Computed values

| formula | space group | system | functional | density of states within about 0.4 eV of the Fermi level [states/eV per atom] |
|---|---|---|---|---|
| TiFeIrIn | F-43m | - | PBEsol | 0.481 |
| V12Al3Sn | Pmmm | - | r2SCAN | 1.250 |
| ordered Hf0.25Zr0.75Zn2 | P3m1 | neutral zinc vacancy (site 1 of 4), 36-atom cell | HSE06 | 0.755 |
| HfNiAl | P-62m | silver-on-nickel substitution (6-fold site), 1 in 9 | HSE06 | 0.293 |